{"formula": "HfCoAl2", "sg": "Cmcm", "case": "(001) surface, 6.6 Å film", "xc": "HISS", "calculated bandgap [eV]": 0.0}
{"formula": "Mg14NiSn", "sg": "P-6m2", "case": "neutral B interstitial, 32-atom supercell, referenced to the pure elements", "xc": "PET-OMat-S (machine-learned potential)", "ΔEf [eV]": 0.9}